gas-phase reaction Sn(tBu)(NMe2)3 + HF → Sn(tBu)F(NMe2)2 + HNMe2
functional: ωB97M-V//PBE0-D3(BJ)
remark: not checked against measurements
enthalpy change of the reaction at 298 K: -75.0 kJ/mol
ΔG$_{rxn}$ at 298 K and 1 bar: -88 kJ/mol
ΔG$_{rxn}$ at 500 K and 1 bar: -97 kJ/mol
ΔG$_{rxn}$ at 700 K and 1 bar: -105 kJ/mol

N_O defect in a-Ga-Zn-O (Ga/Zn = 1/5), O site, d(Ga–O) = 1.82, 1.84 Å and d(Zn–O) = 1.98 Å in the defect-free cell
functional: r²SCAN
remark: a learned potential made the glass; not checked against measurements, and a related check on crystals missed; a single hole may be bound too weakly; one site in one model
charge-state transition level (0/−1) under the CBM: 0.85 eV
charge-state transition level (0/−1) referenced to the VBM: 0.47 eV

a-SiO$_{2}$ with a surface OH coverage of 4.1 per nm², reaction O-H* + MoCl5 → O-MoCl4* + HCl at a full inhibitor layer of 1,3-diisopropylimidazol-2-ylidene (bound by IiPr + H* → C9H17N2*; 0.7 per nm²), slab cell with a surface area of 1.45 nm²
functional: HSE06-D3(BJ)//r2SCAN+rVV10
remark: not checked against measurements; one patch of a glass that a learned potential made; the slab has a lower form
ΔE, separated reactants → adsorbed products: -1.45 eV
ΔE$_{r}$ for non-interacting reactants going to non-interacting products: -0.86 eV

tetragonal ordered Ge$_{0.25}$Si$_{0.75}$ (P-4m2), $\mathrm{Au_{Ge}}$, ordered phase of the alloy
functional: HSE
remark: this method missed its lab check on levels
emission linewidth at 300 K for hole capture by the -1 charge state: 0.20 eV

monoclinic HfO2 (P21/c), Cr on Hf's site, in its lowest form at each charge
functional: DD-r2SCAN
remark: not checked against measurements
charge-state transition level (0/−1) referenced to the VBM: 1.66 eV
d(E$_{T}$ − E$_{V}$)/dp, 0/-1 level: 17 meV/GPa
pressure coefficient of the energy separation from the (0/-1) level up to the CBM: -9 meV/GPa

the reaction AlCl4* → AlCl3* + Cl* on Al-terminated Al3Ta(110)
functional: harmonic transition-state theory on r2SCAN+rVV10//rev-vdW-DF2
remark: the same calculation in rev-vdW-DF2 missed its lab check on barriers
base-10 logarithm of the forward reaction rate constant in s⁻¹ at 200 °C: 11.8
base-10 logarithm of the forward reaction rate constant in s⁻¹ at 300 °C: 11.9
base-10 logarithm of the forward reaction rate constant in s⁻¹ at 400 °C: 12.0
base-10 logarithm of the per-site reverse rate constant in s⁻¹ at 300 °C and unit coverages: 9.8

freestanding (001)-oriented Hf$_{0.5}$Zr$_{0.5}$O$_{2}$ thin film 8 cation layers thick, cut from the ferroelectric orthorhombic Pca2_1 phase, P along c, Hf and Zr ordered on alternate planes, 1×2 in-plane supercell, transfer of 1 O²⁻ per 53 Å² from the negative side to the positive side
functional: r2SCAN+rVV10
remark: not checked against measurements
mean bond length of oxygen with 2 cation neighbours on the positively polarised face: 1.98 Å
average Bader charge on O atoms bonded to 2 cations at the positively polarized surface: -1.27 e
mean bond length of oxygen with 4 cation neighbours on the positively polarised face: 2.24 Å
average Bader charge on O atoms bonded to 4 cations at the positively polarized surface: -1.38 e

H-covered Si(100)-p(2×1) with all dimers doubly occupied (one H per dimer Si), surface Si atom (bonded to 3 Si, and to O of the adsorbate; level with the adsorbate-free surface's top heavy atom) beside reacted HCHO (turned into CH3O (with H from the slab, on Si)), 0.85 nm⁻² coverage
functional: r2SCAN ΔSCF on r2SCAN+rVV10 geometries
remark: other products may be lower
Si 2p3/2 XPS peak position on a binding-energy scale zeroed at the adsorbate-free surface's vacuum level and calibrated with one measured line: 104.68 eV
binding energy offset of the silicon 2p3/2 photoemission peak from the substrate's own peak: 0.83 eV
Si 2p3/2 XPS shift due to initial-state effects, measured from the substrate's own peak: 0.45 eV
screening component of the substrate-referenced silicon 2p3/2 binding-energy shift: 0.38 eV

second transition state in the aqueous cleavage of the Hf-O bond of Hf(OH)3-OAl(OH)2(H2O) (a cluster model of doped or mixed HfO2) by HF2⁻, 3 further explicit waters, etchant at 1 mol/L, a path on which the metal first binds the new group; at this point: Hf-F forms
functional: B3LYP-D4/C-PCM
d(Hf–O) for the bond to the leaving group: 2.105 Å
modulus of the imaginary frequency ω$_{i}$: 86 cm-1
d(Hf–F) of the forming bond: 3.034 Å
attack angle relative to the bond to the leaving group: 53 degrees

Zn(C$_{2}$H$_{5}$)(acac) adsorbate on Ru(0001), acac: acetylacetonate
functional: rev-vdW-DF2
remark: this method missed its lab check
adsorbate binding energy (negative = attractive): -2.59 eV
formation energy referenced to solid Zn and gas-phase CH$_{4}$, H$_{2}$O and H$_{2}$: 4.38 eV

clean Si0.5Ge0.5(001)-2×1, strained to the lattice of Si (−2.0%), reaction PH3(g) → PH2* + H* (dissociative adsorption) at the two atoms of one dimer (bare Ge and bare Ge), 2.36 nm² cell
functional: HSE06-D3(BJ)//r2SCAN+rVV10
remark: r2SCAN+rVV10 missed its lab check on barriers; one random arrangement of the alloy
saddle-point energy relative to the separated reactants: -0.11 eV
reverse barrier: 1.50 eV

aluminum arsenide (AlAs), $\mathrm{O_{As}}$, off-centre O configuration with q = +1, phonon–electron scattering omitted
functional: HSE06 (partly with r2SCAN force constants) + T-matrix and Boltzmann transport
remark: the same calculation in r2SCAN missed its lab check on dopants that give free carriers; the defect's scattering is probably a little low
lattice heat conductivity for 1 × 10¹⁷ defects per cubic centimetre at 300 K: 99.7 W m-1 K-1
κ$_{ph}$ (T = 300 K, n$_{def}$ = 1 × 10¹⁸ cm⁻³): 96.2 W m-1 K-1
lattice thermal conductivity κ$_{l}$ (300 K, 1e19 defects/cm³): 74.0 W m-1 K-1
phononic thermal conductivity at 300 K with 1 × 10²⁰ defects per cubic centimeter: 32.3 W m-1 K-1
κ$_{lat}$(300 K) at a defect concentration of 1×10²¹ cm⁻³: 11.1 W m-1 K-1

TiO$_{2}$ (anatase, 8 f.u.) with Gd on 1 of the Ti sites and F on 1 of the O sites, minimum-energy configuration among those tried, stress σ = 0, SG Cm, ideal anatase axes a ≤ b
functional: GGA-PBEsol
remark: the same calculation in r2SCAN+rVV10 missed its lab check; the cell is polar, so this may be a frozen ferroelectric's response
soft phonon frequency for polarization along a: 127 cm-1
ω$_{soft}$ (E ∥ b): 36 cm-1
frequency of the soft mode polarized along c: 329 cm-1
relative contribution of the soft mode to the lattice dielectric constant along a: 0.16
soft-mode fraction of the ionic dielectric constant along b: 0.68
fraction of the c-axis ionic permittivity due to the soft mode: 0.13

amorphous In-Ga oxide (In:Ga = 3:1), O atom (neighbours In at 2.12 Å (which has 5 O), In at 2.16 Å (5 O), In at 2.27 Å (5 O), In at 2.34 Å (4 O); 3.14 Å from the defect) at an O vacancy holding one H (charge -1; as H on metal; the missing O was bonded to 4 In; nearest metals Ga at 1.6 Å, In at 2.2 Å, In at 2.3 Å, In at 2.6 Å and In at 3.7 Å)
functional: LAK ΔSCF on r2SCAN geometries
remark: not checked against measurements; a learned potential made the glass; it may ionize in a larger cell; metals trap two of the electrons, and in HSE06 such forms are almost never as stable as charge +1; without the cell's charged background, about 0.2 eV higher per unit of positive charge
O 1s chemical shift in binding energy, referenced to the average of all O sites in the defect-free film: 0.07 eV

a-In-Zn-O (cation ratio In:Zn = 2:1), O atom (bonded to 3 In; to 4 In without the defect; 3.09 Å from the defect) at an O vacancy holding two H (charge 0; as two H on metals; the missing O was bonded to 4 In; nearest metals In at 2.1 Å, In at 2.2 Å, In at 2.7 Å, In at 3.0 Å and In at 3.5 Å)
functional: r²SCAN
remark: such values missed their lab check; a learned potential made the glass; the structure isn't a minimum in HSE06; the sign means little, as η is near 1
¹⁷O quadrupolar coupling constant C_Q: 3.77 MHz
quadrupolar asymmetry parameter η$_{Q}$: 0.93

the gas-phase reaction MoF5 + NH3 → MoF4(NH2) + HF
functional: PBE0-D3(BJ)
remark: not checked against measurements; the reactants first form a complex; the barrier from the reactants' complex may be much higher
single-step enthalpy barrier at 298 K from separated reactants: -8.1 kJ/mol
ΔS^‡ of the elementary step at 298 K and 1 bar, vs. separated reactants: -163 J/(mol K)

outward diffusion of F at the Al-terminated γ-TiAl(110) surface, indices of the four-atom cell, 1.5 F atoms/nm², from its most stable site up to 2.15 Å deep to that on the surface
functional: RPBE + harmonic transition-state theory on rescaled rev-vdW-DF2 geometries and vibrations
remark: not checked against measurements
rate constant at 200 °C expressed as log₁₀(k/s⁻¹): 8.7
rate constant at 300 °C expressed as log₁₀(k/s⁻¹): 9.5
rate constant at 400 °C expressed as log₁₀(k/s⁻¹): 10.0

reaction CHCHCHCHCHO* + O* → CHCHCCHCHO* + OH* on the Cu(111) surface
functional: r2SCAN+rVV10//rev-vdW-DF2
remark: not checked against measurements
energy change of the surface reaction, each species adsorbed on its own: -0.18 eV

the gas-phase ligand exchange Ru(CH3)Cp(CO)2 + AlH3 → RuHCp(CO)2 + AlH2(CH3)
functional: PBE0-D3(BJ)//ωB97X-D3(BJ)
remark: not checked against measurements
activation enthalpy ΔH‡ at 298 K for the singlet pathway from isolated reactants: 73.0 kJ/mol

gas-phase dissociative ionization e⁻ + RhCp(PH3) → Rh(PH3) + Cp⁺ + 2 e⁻
functional: r2SCAN-D4//ωB97X-D3(BJ)
remark: not checked against measurements; a ground state's spin is unsure
reaction threshold energy from thermochemistry at 0 K: 11.23 eV

CH3CH2CH adsorbed on Si-terminated ZrSi2(021) (axes c < a < b)
functional: rev-vdW-DF2
remark: this method missed its lab check
reaction energy of formation from gaseous CH$_{4}$ and gaseous H$_{2}$: 1.71 eV

HfSiO4 on Si(001), model's 88 Si atoms bonded to four Si in the Si in a stack
functional: PBEsol on HSE06 geometries
remark: atoms' shifts narrowly missed their lab check; one small model of the interface; the frozen core made Si's shifts 12% too large in test molecules
average initial-state Si 2p core-level shift relative to the mean binding energy inside the silicon: -0.04 eV
minimum initial-state Si 2p core-level shift relative to the mean line inside the Si: -0.54 eV
maximum initial-state contribution to the Si 2p binding-energy shift relative to the average line in the Si interior: 0.23 eV

O(2×1)/Mo(110) with threefold-hollow adsorption at θ_O = 0.5, C atom (in C5MoO5; bonded to O and Mo, and to Mo of the surface) of reacted Mo(CO)6 (split into C5MoO5 (on Mo and O) and CO (on Mo)), 0.89 nm⁻² coverage
functional: r2SCAN ΔSCF on r2SCAN+rVV10 geometries
remark: not checked against measurements; other products may be lower
C 1s core-level shift (work function of the adsorbate-free surface added) with respect to C bound to O and Mo in gaseous molybdenum hexacarbonyl: -2.67 eV
initial-state part of the C 1s shift (relative to C bonded to O and Mo in gaseous hexacarbonylmolybdenum, after adding the adsorbate-free surface's work function): 0.37 eV
final-state (screening) part of the C 1s shift (relative to C bonded to O and Mo in gaseous hexacarbonylmolybdenum, after adding the adsorbate-free surface's work function): -3.04 eV

gas-phase formation of SiH$_{2}$Cl$_{2}$ and SiH$_{3}$SiH$_{2}$Cl from SiHCl$_{3}$ and Si$_{2}$H$_{6}$ via ligand exchange
functional: PBE0-D3(BJ)//ωB97X-D3(BJ)
remark: not checked against measurements
ΔH of reaction at 298 K: 8.8 kJ/mol